DFT results

We ran r2SCAN+rVV10 on GaS(0001) (P63/mmc) with a MoTe2(001) (P21/m) overlayer (remark: this method failed a lab check: work of separation) and found that its work of separation is 0.271 J/m^2.